cadmium silicon diphosphide [R3m] by PBE+D3(BJ) → computed E_gap 0.00 eV; vs lab value: CdSiP2 (chalcopyrite, I-42d): band gap 2.2 eV (0 K)
Ge2SeTe [P21/m] by HSE06@PBE → computed E_gap 0.48 eV
rocksalt magnesium monosulfide [Fm-3m], (110) slab, 7.3 Å thin film by HSE06@PBE → computed E_gap 2.85 eV
LiMg2Sn [Cm], (010) surface, 5.0 Å film by DFT-PBE → computed E_gap 0.00 eV